A (100)-oriented surface of Mg-Pd-Zn compound MgPd5Zn2 (I4/mmm, No. 139) (thickness t = 6.1 Å) was studied in r2SCAN+D3(BJ)+SOC, where its work function equals 4.6 eV.

Within DFT (r2SCAN), Mg substituting for Pt in L11 PtCu (R-3m) (1 in 16) is found to have a density of states within about 0.4 eV of the Fermi level of 0.470 states/eV per atom.

Within PET-OMat-S (machine-learned potential), a (0001)-oriented surface of Co-Pt-Ni compound Co2Pt3Ni (P-3m1, No. 164) (thickness t = 6.4 Å) is found to have a surface energy of 1.2 J/m².

Within hybrid DFT (HSE06), the (110) surface of NiAlS2 (I-42d) (3.7 Å film) is found to have an ionization potential of 6.3 eV.

Within SOGGA11, BaRhB (P4/nmm) is found to have a density of states within about 0.4 eV of the Fermi level of 0.601 states/eV per atom.

Within hybrid DFT (HSE06), a neutral Hf interstitial in TlCuHfSe3 (Cmcm) (36-atom cell) is found to have a calculated widest gap near the Fermi level of 0.888 eV.

A neutral Hg-on-Li antisite in LiHg2AlSe4 (I-4) (40-atom cell) was studied in DFT (PBEsol), where its calculated widest gap near the Fermi level equals 0.759 eV and its calculated gap between filled and empty levels equals 0.000 eV.

Substitutional P on the S site in cesium copper sulfide (CsCuS) (Cmcm, No. 63) (site fraction 1/12) was studied in hybrid DFT (HSE06), where its calculated widest gap near the Fermi level equals 1.328 eV, its calculated gap between filled and empty levels equals 1.284 eV, its net spin moment of the cell equals 1 μB and its largest spin moment on one atom equals 0.323 μB.

Within PET-OMat-S (machine-learned potential), the Zr-Ru-Co-Al compound ZrRuCoAl (Imm2, No. 44) is found to have a shear modulus (Hill average) of 86.98 GPa, a Young's modulus (Hill average) of 224.4 GPa, a Poisson's ratio (Hill average) of 0.290, a longitudinal speed of sound in a polycrystal of 6.125 km/s, a transverse speed of sound in a polycrystal of 3.332 km/s and an elastic Debye temperature of 451.3 K.

A neutral N monovacancy (next to 3 Al, 2 Ga and 1 In) in indium gallium aluminum nitride (InGaAl2N4) (C2/m, No. 12) (32-atom supercell) was studied in r2SCAN+rVV10+SOC, where its calculated widest gap near the Fermi level equals 2.045 eV and its calculated gap between filled and empty levels equals 0.000 eV.

the Cu-In compound CuIn2 (I41/acd, No. 142) was studied in SOGGA, where its density of states within about 0.4 eV of the Fermi level equals 0.306 states/eV per atom.

Within hybrid DFT (HSE06), substitutional Ca on the Cd site in monoclinic cesium tetraiodocadmate (P21/m, No. 11) (site fraction 1/4) (remark: doubtful: it includes the strain energy of another functional's geometry) is found to have a substitution energy of -2.5 eV.